AlCrV (P3m1) by DFT-r2SCAN => colour CIELAB (L*) 79, colour CIELAB (a*) -4, colour CIELAB (b*) 1, colour CIELAB (C*) 4
AlLa2Mg (P4/mmm) by DFT-r2SCAN => permittivity at 633 nm (ε1) -2.7, permittivity at 633 nm (ε2) 25